formula	symmetry	method	remark	highest phonon wavenumber at q = 0 (without LO–TO splitting) [1/cm]
Au3Ag2Sn3	P63/mcm	PBEsol	without LO-TO splitting	162
monoclinic PdAuAg	C2, No. 5	PBEsol	without LO-TO splitting	195
Zr3TaN2	Cmcm	PBEsol	without LO-TO splitting	571
rhombohedral CoPt₂Cu	R3m, No. 160	PET-OMat-S (machine-learned potential)	without LO-TO splitting	262
monoclinic Ga₃NAsSb	Cm, No. 8	PBEsol	without LO-TO splitting	568
trigonal Fe₅Si	P3̄m1, No. 164	MACE-MPA-0 (machine-learned potential)	without LO-TO splitting	303
Y2VAsO8	I-4m2	SevenNet-0+D3(BJ) (machine-learned potential)	without LO-TO splitting	870
In2Ga3As3Sb2	Imm2	PBEsol	without LO-TO splitting	249
monoclinic Sc₃Sb₂Te	C2/m, No. 12	PBEsol	doubtful: it relaxed to a cell whose proportions differ from the given one's by over 8%; without LO-TO splitting	226
hexagonal KSrSb	P6₃/mmc, No. 194	MACE-MPA-0 (machine-learned potential)	without LO-TO splitting	145
Cs2GeBr6	Fm-3m	PBEsol	without LO-TO splitting	218
rhombohedral Ir₂Pd₃	R3̄m, No. 166	PBEsol	without LO-TO splitting	223
orthorhombic ZrTa₂C	Cmmm, No. 65	PBEsol	without LO-TO splitting	748
La8Al2Ge	C2/m	PET-OMAD-S (machine-learned potential)	without LO-TO splitting	219
monoclinic Sc₂Cr₂CSi₂	C2/m, No. 12	PBEsol	without LO-TO splitting	784
tetragonal Y₃Ag₂In	P4/mmm, No. 123	SevenNet-l3i5 (machine-learned potential)	without LO-TO splitting	132
monoclinic Fe₂Co₂Al₇	C2/m, No. 12	EAM (force field)	without LO-TO splitting	332
monoclinic Au₃Cu₂	C2/m, No. 12	EAM (force field)	without LO-TO splitting	186
rhombohedral Sc₂SiTe	R3̄m, No. 166	PBEsol	without LO-TO splitting	322
tetragonal MgPtGa₃	I4mm, No. 107	PBEsol	without LO-TO splitting	242
monoclinic Y₅ZrSb₆	C2/m, No. 12	PET-MAD-S 1.6 (machine-learned potential)	without LO-TO splitting	171
tetragonal NbPd₄	I4/m, No. 87	SevenNet-l3i5 (machine-learned potential)	without LO-TO splitting	188
LaYRuCu	F-43m	SevenNet-l3i5 (machine-learned potential)	without LO-TO splitting	140
tetragonal AgGa₂AsSe₂	I4̄m2, No. 119	MACE-MPA-0 (machine-learned potential)	without LO-TO splitting	242